When a rhombohedral Mg₃TiRh₄(112̄0) slab in #166 (film 6.5 angstroms in thickness) is calculated with DFT-PBEsol, the work function is 4.40 eV.
When monoclinic Y₂V₂O₇ in #12 is calculated with r2SCAN+D3(BJ), the largest local spin magnetic moment μ_spin is 0.830 μB.
We ran hybrid DFT (HSE06) on the (100) surface of KRh2P2 in I4/mmm (5.8 Å film) and found that its computed E_gap is 0.00 eV.
When monoclinic CuAs₃O₈ in #12 is calculated with hybrid DFT (HSE06), the computed largest energy gap near the Fermi level is 0.976 eV and the computed energy gap between occupied and unoccupied states is 0.976 eV.
When the C_O defect in cubic Ni₂SiO₄ in #227 (doped with 12.5% carbon) is calculated with DFT (r2SCAN), the net spin magnetisation per cell is 6 μB and the largest local spin magnetic moment μ_spin is 1.687 μB.
We ran PET-OMat-S (machine-learned potential) on tetragonal MoPtNi₂ in #139 and found that its volume is 13.1 Å3/atom.
When a (11-20) film of BaAuSn (about 12 Å thick, with Ge for the outermost Sn) is calculated with DFT-PBEsol, the work function is 3.30 eV.
When a neutral Pt vacancy (site 1 of 3) in PdPt3Ge2 in Pmc21 (24-atom cell) is calculated with MS0, the DOS within ~0.4 eV of E_F is 0.219 states/eV per atom.
When the Ta_Th defect in rhombohedral Th₂Fe₁₇H₃ in #166 (1 in every 4 substituted) is calculated with DFT-PBEsol (remark: doubtful), the DOS within ~0.4 eV of E_F is 1.214 states/eV per atom, the spin polarization near the Fermi level is 4.65 %, the net spin magnetisation per cell is 39.79 μB and the largest local spin magnetic moment μ_spin is 2.165 μB.
We ran DFT-PBEsol on a film, in (100) orientation, of Ba₃Al₂GeSi (approximately 11 Å thick, indexed in the ordered unit cell, with Zn on the outermost Al sites) and found that its mean nearest-neighbour (NN) spacing is 2.865 angstrom, its thickness between the outermost atoms is 9.297 angstrom and its shortest interatomic distance between a substituted site and the remainder of the film is 2.376 angstrom.
We ran hybrid DFT (HSE06) on the Pt_Ga⁰ defect (site 2 of 3) in orthorhombic Ba₂Pt₃PdGa₄ in #21 (30 atoms per supercell) and found that its DOS within ~0.4 eV of E_F is 0.410 states/eV per atom.
When the Ta_Sc defect in tetragonal Sc₂TiRh₅B₂ in #127 (1 in every 8 substituted) is calculated with DFT (r2SCAN), the DOS within ~0.4 eV of E_F is 0.367 states/eV per atom.
When a 2D form of trigonal ZrP₂O₆F₂ in #164 (1-layer) is calculated with HSEsol, the electron affinity is 3.19 eV.
When the Bi_Sb defect in rhombohedral La₃Mn₂Sb₃O₁₄ in #166 (1 in every 6 substituted) is calculated with r2SCAN+rVV10, the net spin magnetisation per cell is 18 μB and the largest local spin magnetic moment μ_spin is 4.369 μB.
When the Se_Cl defect in double perovskite Cs₂NaBiCl₆ (1 in every 18 substituted) is calculated with DFT (r2SCAN), the a is 10.92 angstrom, the average nearest-neighbor distance at the 2-coordinate dopant site is 2.854 angstrom and the lattice volume change on a per-atom basis is 1.124 %.
We ran DD-r2SCANH on Sc3Ga2Al3N8 in P3m1 and found that its computed largest energy gap near the Fermi level is 4.366 eV and its computed energy gap between occupied and unoccupied states is 4.366 eV.
We ran PBEsol+DMFT on tetragonal Cu₂MoSe₄ in #121 and found that its largest paramagnetic-state d-shell local moment at long times is 0.002 μB and its largest equal-time local magnetic moment of any d shell is 1.754 μB.
We ran DFT-PBEsol on a rhombohedral PtAgCu₅Al(112̄0) slab in #160 (film 10.4 angstroms in thickness) and found that its work function is 4.88 eV.
When the Au_Pd defect in tetragonal PdAgZn₂ in #123 (1 in every 8 substituted) is calculated with hybrid DFT (HSE06), the DOS within ~0.4 eV of E_F is 0.270 states/eV per atom.
We ran DFT (LDA) on the V_Zn⁰ defect (site 2 of 2) in monoclinic HZn₂BO₄ in #4 (32 atoms per supercell) and found that its net spin magnetisation per cell is 2 μB and its largest local spin magnetic moment μ_spin is 0.302 μB.
We ran DFT-PBEsol on a film, in (001) orientation, of WCr (ca. 12 Å thick, outermost tungsten exchanged for tantalum) and found that its mean nearest-neighbour (NN) spacing is 2.563 angstrom, its thickness between the outermost atoms is 10.34 angstrom and its shortest interatomic distance between a substituted site and the remainder of the film is 2.586 angstrom.
We ran HISS on cubic HfTaFe₄ in #216 and found that its C44 is 75.55 GPa, its largest local spin magnetic moment μ_spin is 3.111 μB and its VRH Poisson's ratio is 0.274.
We ran HSE12 on the Hᵢ⁰ defect in tetragonal Sc₂HfRu₃ in #123 (24 atoms per supercell) and found that its DOS within ~0.4 eV of E_F is 0.367 states/eV per atom.
We ran DFT-PBEsol on a tetragonal Mn₄Co₃Ni(110) slab in #123 (film 6.0 angstroms in thickness) and found that its net spin moment is 1.99 μB/atom.
When the (100) surface of Hf3Al2 in P42/mnm (7.5 Å film) is calculated with DFT-PBEsol, the surface energy σ is 2.15 J/m^2.
When the Y_Pt defect (site 2 of 3) in tetragonal Pt₃Al in #127 (1 in every 24 substituted) is calculated with hybrid DFT (HSE06), the DOS within ~0.4 eV of E_F is 0.345 states/eV per atom.
We ran DFT-PBEsol on the Zr_Bi⁰ defect in tetragonal Zr₂BiO₂ in #139 (25-atom supercell, elemental reference states) and found that its E_f is 2.86 eV.
We ran DFT (LDA) on the (100) surface of Zn2In3 in P4/mbm (7.2 Å film) and found that its DOS within ~0.2 eV of E_F is 0.363 states/eV per atom.
When the Teᵢ⁰ defect in orthorhombic ordered Hg₀.₈₇₅Zn₀.₁₂₅Te in #38 (32-atom supercell, elemental reference states) is calculated with vdW-DF3-opt1 (remark: doubtful: it includes the strain energy of another functional's geometry), the E_f is 1.06 eV.
When a trigonal MgSnCoF₆(112̄0) slab in #149 (film 5.3 angstroms in thickness) is calculated with HISS, the electron affinity is 2.08 eV.
When tetragonal YFe₂Ga₂C in #123 is calculated with DFT (r2SCAN) (remark: doubtful: a missing or small moment may come from starting with too little spin, or none), the DOS within ~0.4 eV of E_F is 0.525 states/eV per atom.
We ran mBEEF on a trigonal SrPt₂CuSi₂(101̄0) slab in #164 (film 14.4 angstroms in thickness) and found that its computed E_gap is 0.00 eV.